| crystal | method | remark | result |
|---|---|---|---|
| CdSnP<sub>2</sub> (110) on top of ZnSnAs<sub>2</sub> (110) | r2SCAN+rVV10 | - | work of separation 1.63 J/m²; shortest distance across 2.37 Å; interface dipole 0.04 eV |
| Si<sub>0.75</sub>Ge<sub>0.25</sub>-on-Si(001) heterojunction | r²SCAN | the alloy is an ordered stand-in | valence band offset (Si0.75Ge0.25 less Si) 0.17 eV; conduction band offset (Si0.75Ge0.25 less Si) -0.06 eV |
| Ta (100) on a MgTe<sub>2</sub> (100) substrate | r2SCAN+rVV10 with HSE06 band edges | this method failed a lab check: a barrier's change between two metals on one substrate | electron barrier 0.95 eV; hole barrier 0.80 eV |
| HoS (100) on top of Ga<sub>2</sub>AsP (001) [zincblende (100)] | r2SCAN+rVV10 | this method failed a lab check: work of separation | work of separation 1.38 J/m² |
| Zn<sub>0.9375</sub>Mg<sub>0.0625</sub>O–Zn<sub>0.6875</sub>Mg<sub>0.3125</sub>O heterointerface on GaN(0001) | HSE06+SOC | - | electron barrier from the first layer into the second 0.337 eV; calculated first layer's gap 2.592 eV; calculated second layer's gap 3.141 eV |
| rhombohedral BaTiO<sub>3</sub> (11-20) deposited on RbF (100) | r2SCAN+rVV10 with HSE06 band edges | - | valence offset (film less substrate) 3.21 eV; conduction offset (film less substrate) -0.87 eV |
| YRh<sub>2</sub>/AlN (10-10) stack | r2SCAN with HSE06 band edges | this method failed its lab check | electron barrier 3.07 eV; hole barrier 2.54 eV |
| P4/nmm AgLaOS(001) on Pnma Sb2S3(100) | r2SCAN+rVV10 with HSE06 band edges | - | valence offset (film less substrate) 1.17 eV; conduction offset (film less substrate) 1.77 eV |
| Ta<sub>2</sub>AlC/6H-SiC (000-1) stack | r2SCAN with HSE06 band edges | this method failed its lab check | electron barrier 0.10 eV; hole barrier 2.81 eV |
| Cmce Bi2TeO6(010) on Fm-3m CdO(100) | r2SCAN+rVV10 with HSE06 band edges | - | valence offset (film less substrate) -0.25 eV; conduction offset (film less substrate) 1.84 eV |
| NbIr<sub>3</sub> (111) on top of PtS (112) | r2SCAN+rVV10 | - | shortest distance across 2.29 Å; interface dipole 0.22 eV |
| Co (0001) on Li<sub>3</sub>PO<sub>4</sub> (110) | r2SCAN+rVV10 | this method failed a lab check: a work of adhesion's change between two substrates | work of separation 0.65 J/m²; work of adhesion (at most twice the metal's surface energy) 0.65 J/m²; contact angle 138 degrees |